Calculated properties

When Zr substituting for Ti (site 3 of 3) in Ti3CrAl2C2 in P3m1 (1 in 12) is calculated with MACE-MPA-0 (machine-learned potential), the substitution energy is 0.6 eV. We ran DFT-PBEsol on a neutral Sc-on-Fe antisite in Sc2FeAu in P4/mmm (32-atom cell) and found that its density of states within about 0.4 eV of the Fermi level is 0.654 states/eV per atom. When ordered HgSn0.5Si0.5As2 in I-4, tetragonal is calculated with DFT (r2SCAN), the formation energy is 0.0 eV per atom. We ran DFT-PBEsol on the ordered LaIn0.25Ga0.75 (11-20) surface in R-3m, rhombohedral (thickness t = 13.3 Å) (remark: doubtful: the cell's symmetry or starting geometry may have kept it from a lower structure) and found that its density of states within about 0.2 eV of the Fermi level is 0.831 states/eV per atom. When CsHg2InSe4 in I222, orthorhombic is calculated with hybrid DFT (HSE06), the calculated smallest direct gap is 2.465 eV. When the ordered In0.8Al0.2As (100) surface in I-4, tetragonal (thickness t = 4.7 Å) is calculated with DFT (r2SCAN), the surface energy is 1.0 J/m². We ran WC on SnSi2N4 in P2_1/m, monoclinic (remark: doubtful: it includes the strain energy of another functional's geometry) and found that its formation energy is -0.6 eV per atom. We ran HISS on BaIrPdIn2 in P4/nmm, tetragonal and found that its density of states within about 0.4 eV of the Fermi level is 0.444 states/eV per atom. We ran AM05 on Cu substituting for Rh in V5RhSi2 in P-4m2 (1 in 4) and found that its density of states within about 0.4 eV of the Fermi level is 0.755 states/eV per atom. We ran DFT (LDA) on the KHfO3 (110) surface in C2/c, monoclinic (thickness t = 7.7 Å) (remark: doubtful: it includes the strain energy of another functional's geometry) and found that its surface energy is 0.3 J/m². We ran r2SCAN-L on Y6Zn5Sn in C2/m, monoclinic and found that its density of states within about 0.4 eV of the Fermi level is 0.715 states/eV per atom. When the (11-20) surface of CoNi3 in R-3m (7.3 Å film) is calculated with DFT-PBEsol, the mean distance to the nearest neighbour is 2.357 Å, the distance between the film's outermost nuclei is 5.938 Å and the shortest distance between two atoms is 2.333 Å. When a neutral C vacancy (next to 1 Mo, 2 Ti and 3 Zr) in Zr2TiMoC4 in C2/m (32-atom cell, from the pure elements) is calculated with hybrid DFT (HSE06) (remark: doubtful: it includes the strain energy of another functional's geometry), the formation energy is 0.1 eV. We ran r2SCAN+rVV10 on MnAsS4 in C2/m, monoclinic and found that its volume is 19 Å³ per atom. When the (10-10) surface of IrRh2NiAl4 in R-3m (3.6 Å film) is calculated with MACE-MPA-0 (machine-learned potential), the surface energy is 2.1 J/m². When O substituting for F (2-fold site) in Rb2CrF5 in P4/mmm (1 in 20) is calculated with DFT-PBEsol, the calculated widest gap near the Fermi level is 0.917 eV and the calculated gap between filled and empty levels is 0.094 eV. As measured, Fe5Si3 (P63/mcm) has a = 6.76, c = 4.736 Å (hexagonal P6_3/mcm, 298 K, zero-pressure value of quadratic fit, high-pressure X-ray diffraction). When xifengite (Fe5Si3) is calculated with DFT (r2SCAN), the lattice constant a is 6.710 Å and the lattice constant c is 4.661 Å. When SrGa6 in P4/nbm, tetragonal is calculated with SevenNet-l3i5 (machine-learned potential), the volume is 21 Å³ per atom. We ran hybrid DFT (HSE06) on thallium at the tin position (TlSn) (next to 1 Ge, 1 Si and 2 Sn) in SnGe2Si4 in P1, triclinic (1/4 substitution) and found that its substitution energy is 0.5 eV. We ran MS-PBEl on a neutral missing zirconium atom (VZr) (14-fold site) in Zr5Al2Sb in Fmmm, orthorhombic (calculated in a cell of 32 atoms) and found that its density of states within about 0.4 eV of the Fermi level is 0.982 states/eV per atom. We ran DFT-PBEsol on InAl3Ga2PAs5 in Cm, monoclinic and found that its hole mass (harmonic mean over directions) is 0.166 m_e and its energy of mixing from InAl5PAs5 and InGa5PAs5 in the Cm structure is 2.861 meV/atom. We ran HISS on the Ir4CuGa3 (100) surface in I4/mmm, tetragonal (thickness t = 8.5 Å) and found that its calculated band gap is 0.0 eV. We ran DFT (r2SCAN) on the (001) surface of RbSmC2O6 in C2/c (13.3 Å film) and found that its largest spin moment on one atom is 4.891 μB. When MgCuInTe3 in Cm, monoclinic is calculated with PET-OMat-S (machine-learned potential), the bulk modulus is 39 GPa.